First-principles data

When Ti2Rh5Ge [Pbam, No. 55] is calculated with r²SCAN, the partial DOS of Ti 3d states at E_F per eV and Ti atom is 0.20, the partial DOS of Rh 4d states at E_F per eV and Rh atom is 0.53, the partial DOS of Ge 4s states at E_F per eV and Ge atom is 0.017 and the partial DOS of Ge 4p states at E_F per eV and Ge atom is 0.099.
When Ca6Si2Bi [Immm, No. 71] is calculated with r²SCAN, the partial DOS of Ca 3d states at E_F per eV and Ca atom is 0.33, the partial DOS of Si 3p states at E_F per eV and Si atom is 0.23, the partial DOS of Bi 6s states at E_F per eV and Bi atom is 0.001 and the partial DOS of Bi 6p states at E_F per eV and Bi atom is 0.029.
When Ta2NiSe6 [C2/m, No. 12] is calculated with r2SCAN+rVV10, the partial DOS of Ni 3d states at E_F per eV and Ni atom is 0.14, the partial DOS of Ta 5d states at E_F per eV and Ta atom is 0.47 and the partial DOS of Se 4p states at E_F per eV and Se atom is 0.059.
When Zr2Ni3Ga5 [Cmc21] is calculated with r²SCAN, the partial DOS of Zr 4d states at E_F per eV and Zr atom is 0.65, the partial DOS of Ni 3d states at E_F per eV and Ni atom is 0.32, the partial DOS of Ga 4s states at E_F per eV and Ga atom is 0.024 and the partial DOS of Ga 4p states at E_F per eV and Ga atom is 0.21.
We ran r²SCAN on ScHfBi [I4/mmm, No. 139] and found that its partial DOS of Sc 3d states at E_F per eV and Sc atom is 1.41, its partial DOS of Hf 5d states at E_F per eV and Hf atom is 1.14, its partial DOS of Bi 6s states at E_F per eV and Bi atom is 0.007 and its partial DOS of Bi 6p states at E_F per eV and Bi atom is 0.080.
When Sr3Cu4Zn4 [Immm, No. 71] is calculated with r²SCAN, the partial DOS of Sr 4d states at E_F per eV and Sr atom is 0.67, the partial DOS of Cu 3d states at E_F per eV and Cu atom is 0.067 and the partial DOS of Zn 3d states at E_F per eV and Zn atom is 0.006.
We ran r²SCAN on Mg5Al [P1, No. 1] and found that its partial DOS of Al 3p states at E_F per eV and Al atom is 0.42.
We ran r²SCAN on Ti5SiSb3 [P6_3/mcm, No. 193] and found that its partial DOS of Ti 3d states at E_F per eV and Ti atom is 0.80, its partial DOS of Si 3p states at E_F per eV and Si atom is 0.062, its partial DOS of Sb 5s states at E_F per eV and Sb atom is 0.006 and its partial DOS of Sb 5p states at E_F per eV and Sb atom is 0.058.
We ran r²SCAN on Ti4TaC4 [I4/m, No. 87] and found that its partial DOS of Ti 3d states at E_F per eV and Ti atom is 0.58, its partial DOS of Ta 5d states at E_F per eV and Ta atom is 0.97 and its partial DOS of C 2p states at E_F per eV and C atom is 0.11.
We ran r²SCAN on CrNi2Pt [P4/mmm, No. 123] and found that its partial DOS of Cr 3d states at E_F per eV and Cr atom is 0.91, its partial DOS of Ni 3d states at E_F per eV and Ni atom is 0.90 and its partial DOS of Pt 5d states at E_F per eV and Pt atom is 0.46.
We ran r²SCAN on Pd5ZnSe [P4/mmm] and found that its partial DOS of Pd 4d states at E_F per eV and Pd atom is 0.22, its partial DOS of Zn 3d states at E_F per eV and Zn atom is 0.003 and its partial DOS of Se 4p states at E_F per eV and Se atom is 0.38.
We ran r²SCAN on VCoRuZn [F-43m, No. 216] and found that its partial DOS of V 3d states at E_F per eV and V atom is 0.20, its partial DOS of Co 3d states at E_F per eV and Co atom is 0.24, its partial DOS of Ru 4d states at E_F per eV and Ru atom is 0.14 and its partial DOS of Zn 3d states at E_F per eV and Zn atom is 0.006.